Simulation summary

crystal, system, method, remark, result
a-SiO2 with OH coverage of 4.1 nm⁻², "N atom (in C6H20AlN3; bonded to H, 2 C and Al) of reacted Al(NMe2)3 (turned into C6H20AlN3 (with H2 from the slab, on O)), coverage = 0.69/nm2", HSE06 ΔSCF on r2SCAN+rVV10 geometries, "its lab check passed, but had no case like this; one small patch, and a learned potential made the glass; the surface is metastable, as it has a lower form; other products may be lower", "N 1s BE (vs. E_vac of the adsorbate-free surface, one-point calibration to experiment) 406.81 eV"
β-Si3N4(0001) with 6.0 NH2 and 6.0 NH per nm², "surface N atom (bonded to 3 H and Si; donating an H bond to N, donating an H bond to O; level with the adsorbate-free surface's top heavy atom) beside reacted hexafluoroacetylacetone (enol) (split into C5HF6O2 (with no bond to the surface) and H (on N)), coverage 0.67 per nm²", HSE06 ΔSCF on r2SCAN+rVV10 geometries, "its lab check passed, but had no case like this; other products may be lower", "N 1s BE (vs. E_vac of the adsorbate-free surface, one-point calibration to experiment) 404.19 eV; XPS chemical shift of N 1s from the substrate component 3.75 eV"
bare TiN(100) surface, "N atom (bonded to 2 N, and to Ti of the surface) of intact adsorbed benzotriazole, coverage = 0.86/nm2", RPBE ΔSCF on r2SCAN+rVV10 geometries, "its lab check passed, but had no case like this", N 1s XPS peak position on a Fermi-referenced binding-energy scale calibrated with one measured line 399.65 eV; XPS chemical shift of N 1s from the substrate component 2.43 eV
"hydroxylated α-Al2O3(0001), with 15.3 bridging OH per nm²", "N atom (bonded to H, and to O of the surface; accepting 2 H bonds from O) of intact adsorbed NH, coverage 0.73 per nm²", r2SCAN ΔSCF on r2SCAN+rVV10 geometries, "at best metastable, as a reacted form is lower; less sure, as electrons probably drifted into a level that the hole pulls down", "N 1s BE (vs. E_vac of the adsorbate-free surface, one-point calibration to experiment) 402.20 eV"
AlN(0001) surface with 3/4 of the topmost Al atoms terminated by NH2 and the remaining 1/4 by NH3, "surface N atom (bonded to 3 H and Al; donating an H bond to Cl, donating 2 H bonds to N; 0.1 Å below the adsorbate-free surface's top heavy atom) beside reacted HCl (split into Cl (with no bond to the surface) and H (on N)), coverage = 1.00/nm2", r2SCAN ΔSCF on r2SCAN+rVV10 geometries, "its lab check passed, but had no case like this; the slab has an unscreened polarization field; the slab's own field lowers the top's lines by roughly 0.55 eV against the substrate's; other products may be lower", "N 1s BE (vs. E_vac of the adsorbate-free surface, one-point calibration to experiment) 402.96 eV; XPS chemical shift of N 1s from the substrate component 2.26 eV; N 1s CLS in the initial-state approximation, relative to the substrate peak 1.17 eV"
a-HfO2 with OH coverage of 6.7 nm⁻², "N atom (bonded to 2 N, and to Hf of the surface) of intact adsorbed benzotriazole, coverage = 0.84/nm2", HSE06 ΔSCF on r2SCAN+rVV10 geometries, "its lab check passed, but had no case like this; one small patch, and a learned potential made the glass; less sure, as electrons probably drifted into a level that the hole pulls down", "N 1s BE (vs. E_vac of the adsorbate-free surface, one-point calibration to experiment) 405.72 eV"
adsorbate-free W(110), "N atom (in C8H24N4Ta; bonded to 2 C and Ta, and to W of the surface; one of 3 alike) of reacted Ta(NMe2)5 (split into C8H24N4Ta (on W) and C2H6N (on W)), coverage = 0.88/nm2", r2SCAN ΔSCF on r2SCAN+rVV10 geometries, "its lab check passed, but had no case like this; other products may be lower", N 1s XPS peak position on a Fermi-referenced binding-energy scale calibrated with one measured line 398.59 eV
"θ-TaN(0001), with a full layer of NH in the places of the next N", surface N atom (bonded to 6 Ta; 2.7 Å below the surface's top heavy atom; one of 12 alike), r2SCAN ΔSCF on r2SCAN+rVV10 geometries, "its lab check passed, but had no case like this; an idealized termination; the slab is probably too thin, so it may be 0.4 eV off", "N 1s XPS peak position on a Fermi-referenced binding-energy scale calibrated with one measured line 397.08 eV; XPS chemical shift of N 1s from the substrate component -0.82 eV; N 1s CLS in the initial-state approximation, relative to the substrate peak -0.64 eV; final-state component of the N 1s CLS (referenced to the substrate line) -0.18 eV"